Calculated properties

With rev-vdW-DF2, we obtain for CH3C(O)O* on Rh(111) an adsorbate net charge from Bader charge analysis of -0.49 e, an adsorption-induced work function shift Δφ for a surface area of 1.01 nm² per adsorbate of -0.60 eV and a highest adsorbate normal-mode frequency (harmonic approximation) of 3072 1/cm.
Calculations on a single Co adatom on Ru(0001) with Mn in a quarter of its top layer with RPBE (remark: the same calculation in r2SCAN+rVV10 missed its lab check on metal adatoms; the added element's arrangement is assumed) yield an atomic adsorption energy with respect to the isolated atom (negative means binding) of -3.646 eV.
With r2SCAN-D4//ωB97X-D3(BJ), we obtain for the gas-phase dissociative ionization e⁻ + RhCp(CO)2 → RhCp(CO) + CO⁺ + 2 e⁻ (remark: not checked against measurements; a ground state's spin is unsure) a thermochemical reaction threshold ΔE(0 K) of 16.45 eV.
With r2SCAN+rVV10 on rescaled r2SCAN geometries, we obtain for one oxygen atom captured by a single vacancy in columbium (Nb) in Im-3m, no. 229 (remark: not checked against measurements) a log₁₀(N_vac/N_host) for a trapped O fraction of 0.5 at T = 100 °C of -10.8, a log₁₀(N_vac/N_host) for a trapped O fraction of 0.5 at T = 400 °C of -6.1 and a log₁₀(N_vac/N_host) for a trapped O fraction of 0.5 at T = 800 °C of -3.9.
Calculations on one impact of a neutral 15 eV Ar atom on fluorine-terminated silicon (100) in the 2×1 reconstruction (one F at each end of every dimer) (incident along the normal, aimed at a point 0.1 Å from the highest Si atom, on a line that passes 0.59 Å from F 1.5 Å above the top and 0.10 Å from Si at the top, slab at 0 K, depths below the host's highest atom, negative above it) with r2SCAN molecular dynamics (remark: one trajectory, not a mean) yield a projectile KE after 1.3 fs of 15.01 eV, a projectile KE after 8.9 fs of 14.89 eV, a projectile KE after 16.7 fs of 13.31 eV, a projectile KE after 23.7 fs of 7.86 eV, a projectile KE after 25.8 fs of 6.13 eV and a projectile KE after 40.1 fs of 3.09 eV.
Calculations on H2 adsorbed on a full inhibitor layer of bis(dimethylamino)dimethylsilane (bound by SiMe2(NMe2)2 → SiC4H12N* + C2H6N*; 1.3 per nm²) on bare tungsten(110) (cell footprint 1.48 nm², gas pressure set to 10 Pa) with transition-state theory on r2SCAN+rVV10 (remark: this method missed its lab check on layers' densities and losses) yield a log10 θ_mol,eq (fractional, non-reactive) at 250 °C of -6.9.
Calculations on the reaction SiMe2Cl2 → SiC2H6Cl* + Cl* (SiMe2Cl2 = dichlorodimethylsilane) on amorphous Si3N4 surface with 4.3 NH2 nm⁻² and 4.3 NH nm⁻² (cell footprint 1.16 nm², gas pressure set to 10 Pa) with transition-state theory on r2SCAN+rVV10 (remark: this method missed its lab check on sticking probabilities; its edge-sharing tetrahedra may be unusually reactive; one patch of a glass that a learned potential made; the product can fall back, so it assumes a further step that takes 1 s; the slab has a lower form; with estimated vibrations) yield a log10 of the site-normalized net reaction rate in s⁻¹ at 150 °C, with competing channels neglected of -5.0, a log10 of the site-normalized net reaction rate in s⁻¹ at 250 °C, with competing channels neglected of -6.4, a log10 of the site-normalized net reaction rate in s⁻¹ at 350 °C, with competing channels neglected of -7.6 and a log10 of the site-normalized net reaction rate in s⁻¹ at 450 °C, with competing channels neglected of -8.5.
With PBEsol on HSE06 geometries, we obtain for the model's only O atom bonded to two In, one Ga and one Zn in the amorphous InGaZn4O7 in a stack of a-HfO2-coated a-InGaZn4O7 (remark: atoms' shifts narrowly missed their lab check; one small model of the interface) an O 1s ΔBE (initial state) vs. the a-InGaZn4O7 interior average of -0.24 eV.
With r2SCAN+rVV10//rev-vdW-DF2, we obtain for solid Sn(C10H22Se2)Cl4 (C10H22Se2 has SMILES CCCC[Se]CC[Se]CCCC) (C2/c molecular crystal with 2 formula units in the primitive unit cell) (remark: the same calculation in rev-vdW-DF2 missed its lab check on differences between like compounds; melting and decomposition are ignored) a log10(p_vap/Pa) at 25 °C of -13.4, a log10(p_vap/Pa) at 250 °C of 0.2, a log10(p_vap/Pa) at 300 °C of 1.8, a log10(p_vap/Pa) at 350 °C of 3.1 and a sublimation point at 1 Torr of 585 K.
With HSE06 on r2SCAN geometries, we obtain for an O atom (neighbours Ga at 1.91 Å (which has 4 O), Zn at 2.04 Å (4 O), In at 2.19 Å (5 O), In at 2.40 Å (4 O); 2.81 Å from the defect) at interstitial H (charge -1; as H on metal; nearest metals In at 1.8 Å, Ga at 2.7 Å, Zn at 2.8 Å, Ga at 3.1 Å and In at 3.3 Å) in amorphous InGaZnO4 of low density (4.75 g/cm³) (remark: such values missed their lab check; a learned potential made the glass; usually not the lowest form at this charge) a ¹⁷O quadrupolar coupling constant C_Q of -2.95 MHz and a quadrupolar asymmetry parameter ηQ of 0.70.
Calculations on Ru on Si's site in 4H-SiC in P63mc (4H polytype, hexagonal (h) Si site, neutral, 1e20 defects/cm³, averaged over directions) with HSE06 (partly with r2SCAN force constants) + T-matrix and Boltzmann transport (remark: the same calculation in r2SCAN missed its lab check; from a small supercell, whose images affect the defect strongly) yield a phonon thermal conductivity at 300 K with the defect's mass mismatch but unchanged force constants of 194 W/(m K) and a κ_lat at 300 K with the defect modeled as a pure force-constant perturbation of 328 W/(m K).
Calculations on N2 as a molecular interstitial in an amorphous oxide with cation composition In:Ga = 1:5 (EF = E_CBM, with respect to N2(g), site bordering a void, geometry at charge 0: N2 molecule, both N atoms without metal bonds) with HSE06 (remark: a learned potential made the glass; not checked against measurements; without dispersion; one site in one model) yield a charged-state formation energy (q = 0) of 1.57 eV.
With PW6B95-D3(BJ)//ωB97X-D3(BJ), we obtain for the reactant adduct of the vapor-phase abstraction step SnCl2 + SiH3 → SnCl + SiH3Cl (S = 1/2) (remark: not checked against measurements) an enthalpy relative to the separated reactants at 298 K of -81.0 kJ mol⁻¹.
With rev-vdW-DF2, we obtain for lone Pd atom on a substrate-free pristine 1H-NbS2 single layer (remark: not checked against measurements) a cross-layer diffusion barrier starting at the landing site of 2.92 eV.
With RPBE, we obtain for paired Al and Re vacancies in ReAl6 in Cmcm, no. 63 (remark: the same calculation in r2SCAN missed its lab check on diffusion in compounds; a lower path may exist; may depend on the cell's size) an energy barrier for migration in the a direction, Em of 3.44 eV, a Qa (E_f + Em), stoichiometric crystal at 300 °C of 5.14 eV, an a-direction migration barrier Em (reference: lowest metastable intermediate on the path) of 2.92 eV, a migration barrier along b of 3.44 eV, a b-axis diffusion activation energy, E_f + Em, stoichiometric crystal at 300 °C of 5.14 eV and an activation energy for b-axis migration, measured from the lowest-lying metastable configuration on the path of 2.92 eV.
Calculations on the band of the Si-Si stretch of SiH bonded to two Cl and Si (mixed with the motion of the slab's own bonds; symmetric Si-Cl stretch of Cl bonded to Si; one mode per cell) at the reacting site after the step SiH2Cl2(g) → SiHCl2* + H* (at the two atoms of one dimer (bare Si and bare Si)) on clean Si0.5Ge0.5(001)-2×1 (cell area 2.5 nm²) with PBEsol (remark: not checked against measurements; the product may have lower forms; rough, from few k-points) yield an IIR per cell (in-plane, x + y) of 4.5 km/mol.
Calculations on a Hf atom (in C2H7HfO3; bonded to 3 O, and to 2 O of the surface) of the adsorbed product of the step O-Hf(OMe)3* + H2O → O-Hf(OH)(OMe)2* + MeOH (earlier: Hf(OMe)4 monomer binds at O-H and loses OMe as MeOH) on hydroxyl-covered monoclinic HfO2(-111) with OH densities of 2.3 nm⁻² (terminal) and 2.3 nm⁻² (bridging) (θ = 0.76 nm⁻²) with r2SCAN on r2SCAN+rVV10 geometries (remark: the product may have lower forms) yield a Bader effective charge of hafnium in the ground state of 2.57 e, a final-state partial charge on Hf from Bader analysis, including the charge of the core hole of 2.73 e and a change in adsorbate Bader electron population from the ground state to the core-hole state (overestimates electron transfer) of 0.44.
With RPBE//rev-vdW-DF2, we obtain for the loss of one H atom from adsorbed CCHO to the Mo(321) surface, leaving CCO* and H* (remark: not checked against measurements) a surface reaction energy ΔE, each adsorbate in its own cell of -0.10 eV.
Calculations on an adlayer of atomic Zn on Cu(111) (0.9 nm² cell) with harmonic free energies on optB88-vdW//rev-vdW-DF2 (remark: not checked against measurements; rough, and ignores reactions; a lower bound, as no denser layer was counted) yield an equilibrium coverage (200 °C, under 10 Pa of Zn) of 17.7 per nm² and an equilibrium coverage (300 °C, under 10 Pa of Zn) of 17.7 per nm².
Calculations on Dy-site Ca (Ca_Dy) in bixbyite dysprosium sesquioxide (Wyckoff 8a site, 6-fold coordinated by O, mean neighbour distance 2.28 Å) with HSE06 (remark: a lower state may be missing; a further charge may be stable; not checked against measurements) yield a lowest stable defect charge state of -1 e.
Calculations on AlTi2N in P63/mmc, no. 194 (geometry optimized at the r²SCAN level) with HSE06 yield a ballistic-limit conductance per cross-sectional area, current crossing the (0001) plane of 0.472 ×10¹⁵ S/m², a ballistic-limit conductance per cross-sectional area, current crossing the (10-10) plane of 0.508 ×10¹⁵ S/m², a ballistic-limit conductance per cross-sectional area, current crossing the (11-20) plane of 0.509 ×10¹⁵ S/m² and a ballistic-limit conductance per cross-sectional area, current crossing the (10-11) plane of 0.521 ×10¹⁵ S/m².
Calculations on Pt6Si5 in P21/m, no. 11 with rev-vdW-DF2 yield a phonon cutoff frequency ν_max, excluding LO–TO splitting of 456 1/cm, a ZPE of 0.036 eV/atom and a lattice vibrational entropy at T = 298 K per mol of formula units of 361.8 J/(mol K).
With r2SCAN, we obtain for the 18 Zn atoms in amorphous indium gallium zinc oxide with an atomic ratio of In:Ga:Zn = 2:1:1 (quenched, defect-free, sample ID 2) (remark: not checked against measurements; a learned potential made the glass) a site-averaged Zn 1s binding energy shift ΔEB neglecting final-state effects for the 13 atoms with a first coordination shell of 4 O, relative to the overall Zn average of -0.05 eV.
Calculations on SiClI2(ads) on the mixed Sc–Si termination of ScSi(010) (unit cell edges c < a < b) with RPBE//rev-vdW-DF2 (remark: the same calculation in rev-vdW-DF2 missed its lab check; the program warned about an electronic state) yield a formation energy w.r.t. HCl(g) + SiH4(g) + HI(g) + H2(g) of -3.73 eV.